the study of adsorption in HSE06+D4 (starting from r2SCAN's structures) predicts that the (001) surface of YAu3 (space group Pmmn) has an oxygen adsorption energy E_ads at the HSE06-D4 level of 0.76 eV.